{"formula": "the reaction CCHCHCHC* → CHCHC* + CHC* on Al/Cu-terminated θ-CuAl2(101)", "xc": "RPBE//rev-vdW-DF2", "remark": "not checked against measurements", "surface reaction energy ΔE, each adsorbate in its own cell [eV]": 0.52}
{"formula": "the reaction CH2C(N)NC* → CH2CN* + CN* on Al/Ru-terminated RuAl(110)", "xc": "rev-vdW-DF2", "remark": "not checked against measurements", "surface reaction energy ΔE, each adsorbate in its own cell [eV]": -0.05}
{"formula": "SiBrN(CH₃)₂* → SiN(CH₃)₂* + Br* on the Si/Ti-terminated C54-TiSi₂(131) surface (lattice parameters a < b < c)", "xc": "RPBE//rev-vdW-DF2", "remark": "not checked against measurements; a pose with a barely broken bond is lower", "surface reaction energy ΔE, each adsorbate in its own cell [eV]": -1.34}
{"formula": "silicon-rich hydrogenated amorphous silicon nitride (SiN:H) with 13% H (modelled as Si52N56H16)", "case": "reaction Si-H + HCl → Si-Cl + H2 of one molecule with one Si-H bond, at one 1.48 Å bond picked as typical, with the attacked Si bonded to 1 H and 3 N, and the leaving H to 1 Si", "xc": "r2SCAN on r2SCAN+rVV10 geometries", "remark": "the same calculation in r2SCAN+rVV10 missed its lab check on reaction energies; the glass is a bond-switching model", "reaction energy (relative to the gas-phase molecule and pristine glass, by-product in the gas phase, negative if exothermic) [eV]": -0.64}
{"formula": "a-CaMgSi₂O₆", "case": "reaction Ca-O + NH3 → Ca-NH2 + H-O of one molecule with one Ca-O bond, mean value for 3 representative bonds", "xc": "PBE0-D3(BJ) on r2SCAN+rVV10 geometries", "remark": "the same calculation in r2SCAN+rVV10 missed its lab check on reaction energies; a learned potential made the glass; the search is unsure in glasses with a metal; many such bonds gave no path; at some sites the attacked bond doesn't fully break; at some sites it includes a lasting rearrangement of the glass", "ΔrE relative to the infinitely separated molecule and glass, negative if exoergic [eV]": 1.57}
{"formula": "surface step SiH₃Cl* → SiH₃* + Cl* on the Si-terminated (011) facet of MnP-structured RhSi (axis convention b < a < c) at 12.6 Si/nm² precoverage", "case": "slab area 1.58 × 10⁻¹⁴ cm² per cell", "xc": "rev-vdW-DF2", "remark": "not checked against measurements; the surface itself rearranges; the search may have missed a lower arrangement of the layer", "surface reaction energy ΔE, each adsorbate in its own cell [eV]": -0.81}
{"formula": "Ni(CH₂CHCH)(ads) → Ni(ads) + CH₂CHCH(ads) on NiAl(110), mixed Al/Ni termination, Al(CH₃) precoverage 6.4 nm⁻²", "case": "slab area 0.94 × 10⁻¹⁴ cm² per cell", "xc": "rev-vdW-DF2", "remark": "this method puts whole depositions too far uphill; the layer rearranges into a higher form than its reference, and a lower one may exist; an adsorbed state may be short-lived", "surface reaction energy ΔE, each adsorbate in its own cell [eV]": -0.08}
{"formula": "amorphous MgSiO3", "case": "reaction Mg-O + HCl → Mg-Cl + H-O of one molecule with one Mg-O bond, mean over 3 typical bonds", "xc": "rev-vdW-DF2 on r2SCAN+rVV10 geometries", "remark": "the same calculation in r2SCAN+rVV10 missed its lab check on reaction energies; a learned potential made the glass; the search is unsure in glasses with a metal; many such bonds gave no path; includes a settling of the glass itself; at some sites it includes a lasting rearrangement of the glass; at some sites it includes a settling of the glass itself", "ΔrE relative to the infinitely separated molecule and glass, negative if exoergic [eV]": 0.47}
{"formula": "five-coordinate site of α-AlF₃(011̄2)", "case": "ligand transfer F* + SiCl3(CH3) → Cl* + SiFCl2(CH3), which hands Cl to a top Al atom (originally bonded to 5 F), periodic surface cell, 1.92 nm² in area", "xc": "r2SCAN+rVV10", "remark": "not checked against measurements; the ligand ends on another atom", "reaction energy from the most strongly bound state found to the separated products [eV]": 1.39}
{"formula": "amorphous Si3N4 with 4.3 NH2 and 4.3 NH per nm²", "case": "etch step (*N)3Si(NH2) + HCl(g) → (*N)2SiCl(NH2) + *NH (HCl breaking the Si-N back bond), at a site where one Si atom starts bonded to N at 1.73, N at 1.73, N at 1.79, N at 1.79 Å, 1.16 nm² cell", "xc": "RPBE//r2SCAN+rVV10", "remark": "not checked against measurements; one patch of a glass that a learned potential made; one site of one small amorphous model; the surface is metastable, as it has a lower form", "reaction energy ΔE = E(product) − E(separated reactants), most favorable site found [eV]": -0.89}
{"formula": "bond cleavage in SiH₂OCH₃* to yield CH₃O* and SiH₂* on the Si-terminated HfSi(210) slab (bulk cell with b < c < a)", "xc": "rev-vdW-DF2", "remark": "not checked against measurements", "surface reaction energy ΔE, each adsorbate in its own cell [eV]": -0.07}
{"formula": "otherwise pristine GaAs(001)-(2×4)β2", "case": "reaction C2H5* + H* → C2H6(g) (recombinative desorption) at a threefold atom at the trench's edge and the dimer atom that it bears (Ga-C2H5 and As-H), slab model with a 2.55 nm² lateral cell", "xc": "r2SCAN+rVV10", "remark": "not checked against measurements; the surface rearranged as it relaxed", "net reaction energy to the desorbed, separated products [eV]": 0.08, "reaction energy to the adsorbed products, before desorption [eV]": -0.23, "E_des of the gaseous product [eV]": 0.31}
{"formula": "reaction of adsorbed Al(CH₃)₃ with adsorbed ZrBr₄ to adsorbed Al(CH₃)₃Br and adsorbed ZrBr₃ on Al-terminated D0₂₃-ZrAl₃(110)", "xc": "r2SCAN+rVV10//rev-vdW-DF2", "remark": "this method puts whole depositions too far uphill", "surface reaction energy ΔE, each adsorbate in its own cell [eV]": 1.32}
{"formula": "HCl* → Cl* + H* elementary step on the (101̄2) facet of NbSi₂ (Si termination, 13.7 F/nm² precoverage)", "case": "slab area 1.53 × 10⁻¹⁴ cm² per cell", "xc": "r2SCAN+rVV10//rev-vdW-DF2", "remark": "not checked against measurements; the surface itself rearranges; may include a further rebuilding of the surface", "surface reaction energy ΔE, each adsorbate in its own cell [eV]": -1.24}
{"formula": "surface reaction MoNBr₂(ads) → MoBr₂(ads) + N(ads) on the Mo/N termination of β-Mo₂N(001)", "xc": "r2SCAN+rVV10//rev-vdW-DF2", "remark": "this method puts whole depositions too far uphill", "surface reaction energy ΔE, each adsorbate in its own cell [eV]": -0.02}
{"formula": "reaction HMe-amd* → Me-amd* + H* on Al-terminated Ni2Al3(10-11)", "case": "HMe-amd: N,N'-dimethylacetamidine, Me-amd: N,N'-dimethylacetamidinate", "xc": "rev-vdW-DF2", "remark": "not checked against measurements", "surface reaction energy ΔE, each adsorbate in its own cell [eV]": -0.52}